Calculated properties

alpha-cristobalite SiO2 (101) surface, single silanol coverage 4.9 /nm², reaction O-SiCl3* + NH3 → O-SiCl2(NH2)* + HCl (co-reactant's ligand exchange; following O-H* + SiCl4 → O-SiCl3* + HCl; the grafted Si is bonded to one O of the surface), 1.63 nm² cell / r2SCAN+rVV10 (remark: not checked against measurements; that state lies past the path's highest saddle) / energy of adsorption before reaction, with negative values for bound states: -0.74 eV
Si(100)-(2×1), with one Cl on each dimer atom, etch step (*Ge)(*Si)SiCl2 + Cl(g) → (*Si)SiCl3 + *Ge• (Cl• breaking the Si-Ge back bond, from the Si side; once the site has reacted with 1 Cl2; Ge in place of one of the site's Si neighbours), 1.18 nm² cell / r2SCAN+rVV10 (remark: not checked against measurements; includes the strain of a crowded layer; without the halogen atom's spin-orbit coupling) / energy of adsorption before the reaction step (negative if bound): -0.44 eV / ΔE from the separated reactants to the product: -2.66 eV